{"compound": "cyclo[CH(O)CHCHCHCH]_ads → Cp_ads + O_ads on the (111) facet of Mo", "method": "optB88-vdW//rev-vdW-DF2", "remark": "the same calculation in rev-vdW-DF2 missed its lab check", "energy barrier for the surface reaction from the adsorbed initial state [eV]": 0.30}
{"compound": "reaction SiIN(CH3)2* → SiN(CH3)2* + I* on Si-terminated ZrSi2(021) (axes c < a < b)", "method": "r²SCAN+rVV10//rev-vdW-DF2", "remark": "the same calculation in rev-vdW-DF2 missed its lab check", "energy barrier for the surface reaction from the adsorbed initial state [eV]": 0.24}
{"compound": "AlClI₂* → AlI₂* + Cl* step on the Al-terminated γ-TiAl(110) slab", "method": "rev-vdW-DF2", "remark": "this method missed its lab check", "energy barrier for the surface reaction from the adsorbed initial state [eV]": 0.16, "E_TS relative to the gas-phase reactant [eV]": -2.07}
{"compound": "ligand dissociation step CpAl(CH₃CH(CH₂)CH₃) → Al(CH₃CH(CH₂)CH₃) + Cp on IrAl(110) (Al/Ir-terminated, all species adsorbed)", "method": "rev-vdW-DF2", "remark": "this method missed its lab check; the saddle is mainly another motion than the bond's breaking", "energy barrier for the surface reaction from the adsorbed initial state [eV]": 0.76}
{"compound": "the reaction SiHCl* → SiCl* + H* on Co/Si-terminated CoSi2(110)", "method": "r²SCAN+rVV10//rev-vdW-DF2", "remark": "the same calculation in rev-vdW-DF2 missed its lab check; the top lies below the separated reactants or products", "energy barrier for the surface reaction from the adsorbed initial state [eV]": -0.04}
{"compound": "dissociation of adsorbed SiH₃F into adsorbed SiH₂F and an adsorbed H atom on Si-terminated PtSi(011) (axes b < a < c)", "method": "r²SCAN+rVV10//rev-vdW-DF2", "remark": "the same calculation in rev-vdW-DF2 missed its lab check", "energy barrier for the surface reaction from the adsorbed initial state [eV]": 0.27, "E_TS relative to the gas-phase reactant [eV]": -0.01}
{"compound": "the reaction CH3NH* → CH3* + NH* on Al-terminated RuAl(100)", "method": "rev-vdW-DF2", "remark": "this method missed its lab check", "energy barrier for the surface reaction from the adsorbed initial state [eV]": 2.25}
{"compound": "surface reaction CH₃CH(CH₃)OH_ads → CH₃C(CH₃)OH_ads + H_ads on single-crystal Cu(111)", "method": "rev-vdW-DF2", "remark": "this method missed its lab check; the saddle is mainly another motion than the bond's breaking", "energy barrier for the surface reaction from the adsorbed initial state [eV]": 1.33, "E_TS relative to the gas-phase reactant [eV]": 0.79}
{"compound": "the reaction CH2C(O)CHC(CH2)O* → CH2C(CH)O* + CH2CO* on Ni(111)", "method": "r²SCAN+rVV10//rev-vdW-DF2", "remark": "the same calculation in rev-vdW-DF2 missed its lab check", "energy barrier for the surface reaction from the adsorbed initial state [eV]": 1.24}
{"compound": "the reaction C2H2* → 2 CH* on Si-terminated tetragonal MoSi2(112) precovered with 7.3 Si per nm²", "system": "1.24 nm² cell", "method": "rev-vdW-DF2", "remark": "this method missed its lab check on clean surfaces' barriers; the surface itself rearranges; the layer rearranges into a lower form than its reference; the barrier may be too high, as the path starts above the reactants' lowest state; counts from the reactant's rearranged layer; the top may be too high, as its layer is in a higher form than the reactant's; the search may have missed a lower arrangement of the layer", "energy barrier for the surface reaction from the adsorbed initial state [eV]": 1.91}
{"compound": "surface reaction CCC(C)O_ads → CCCC_ads + O_ads on single-crystal Ru(101̄1)", "method": "rev-vdW-DF2", "remark": "this method missed its lab check", "energy barrier for the surface reaction from the adsorbed initial state [eV]": 1.21}
{"compound": "AlH(N(CH₃)₃)* decomposition to AlH* and N(CH₃)₃* over Ir(111)", "method": "RPBE//rev-vdW-DF2", "remark": "a bond is so stretched that an adsorbate may be little more than its pieces; the barrier may be far too high, as the path may not begin at the reactant's lowest pose", "energy barrier for the surface reaction from the adsorbed initial state [eV]": 1.25}
{"compound": "the reaction WCl3* → WCl2* + Cl* on Si-terminated tetragonal WSi2(112)", "method": "rev-vdW-DF2", "remark": "this method missed its lab check", "energy barrier for the surface reaction from the adsorbed initial state [eV]": 0.01}
{"compound": "formation of MoOCl₃* and NH₃* from MoO(NH₃)Cl₃* on the Mo/N-terminated (001) facet of β-phase Mo₂N", "method": "optB88-vdW//rev-vdW-DF2", "remark": "the same calculation in rev-vdW-DF2 missed its lab check; only an estimate, as no saddle converged", "energy barrier for the surface reaction from the adsorbed initial state [eV]": 0.97}
{"compound": "dissociation of adsorbed CHCHCHCHCH into CHCHCHCCH* and H* on Si-terminated NbSi₂(101̄2)", "method": "RPBE//rev-vdW-DF2", "energy barrier for the surface reaction from the adsorbed initial state [eV]": 0.76}
{"compound": "the reaction Si2* → 2 Si* on Al/Ni-terminated NiAl(110)", "method": "r²SCAN+rVV10//rev-vdW-DF2", "remark": "the same calculation in rev-vdW-DF2 missed its lab check; the saddle has no imaginary mode on a rigid slab", "energy barrier for the surface reaction from the adsorbed initial state [eV]": 0.38}
{"compound": "AlH(CH₃)₂* → AlH(CH₃)* + CH₃* on Al/Rh-terminated RhAl(110)", "method": "optB88-vdW//rev-vdW-DF2", "remark": "the same calculation in rev-vdW-DF2 missed its lab check; a bond is so stretched that an adsorbate may be little more than its pieces; only an estimate, as no saddle converged", "energy barrier for the surface reaction from the adsorbed initial state [eV]": 0.29}
{"compound": "the reaction SiClCH2CHCH2* → CH2CHCH2* + SiCl* on Ni/Si-terminated NiSi(111)", "method": "RPBE//rev-vdW-DF2", "remark": "the surface itself rearranges", "energy barrier for the surface reaction from the adsorbed initial state [eV]": 0.95}
{"compound": "dissociation of adsorbed BBB into B2* and B* on Si-terminated NiSi₂(111)", "method": "optB88-vdW//rev-vdW-DF2", "remark": "the same calculation in rev-vdW-DF2 missed its lab check; the surface itself rearranges; the top lies below the separated reactants or products", "energy barrier for the surface reaction from the adsorbed initial state [eV]": 0.76}
{"compound": "surface dissociation step Ti(NH₂)I₄* + * → Ti(NH)I₄* + H* on N/Ti-terminated TiN(100)", "method": "r²SCAN+rVV10//rev-vdW-DF2", "remark": "the same calculation in rev-vdW-DF2 missed its lab check", "energy barrier for the surface reaction from the adsorbed initial state [eV]": 1.24}
{"compound": "on-surface decomposition Co(CH₃NC(CH₃)NCH₂)* → Co* + CH₃NC(CH₃)NCH₂* over Co/Si-terminated CoSi(100)", "method": "optB88-vdW//rev-vdW-DF2", "remark": "the same calculation in rev-vdW-DF2 missed its lab check", "energy barrier for the surface reaction from the adsorbed initial state [eV]": 0.72}
{"compound": "dissociation of adsorbed AlFI into AlF* and I* on Al-terminated Al₃Ti(110)", "method": "optB88-vdW//rev-vdW-DF2", "remark": "the same calculation in rev-vdW-DF2 missed its lab check; the top lies below the separated reactants or products", "energy barrier for the surface reaction from the adsorbed initial state [eV]": 0.25}
{"compound": "CH₃_ad → CH₂_ad + H_ad on Rh(111) with a pre-existing CH₃ adlayer of density 7.9 nm⁻²", "system": "1.01 nm² cell", "method": "optB88-vdW//rev-vdW-DF2", "remark": "the same calculation in rev-vdW-DF2 missed its lab check on clean surfaces' barriers; the layer rearranges into a higher form than its reference, and a lower one may exist; the search may have missed a lower arrangement of the layer", "energy barrier for the surface reaction from the adsorbed initial state [eV]": 0.53, "reverse activation barrier from the separately adsorbed products [eV]": 0.25, "change in apparent activation energy relative to the clean surface, both measured from the gas phase [eV]": 0.75}
{"compound": "reaction AlH3(N(CH3)3)* → AlH2(N(CH3)3)* + H* on Al-terminated θ-CuAl2(001) precovered with 1.1 acac per nm²", "system": "1.83 nm² cell, acac: acetylacetonate", "method": "r²SCAN+rVV10//rev-vdW-DF2", "remark": "the same calculation in rev-vdW-DF2 missed its lab check on clean surfaces' barriers", "energy barrier for the surface reaction from the adsorbed initial state [eV]": 0.52, "E_TS relative to the gas-phase reactant [eV]": -1.34}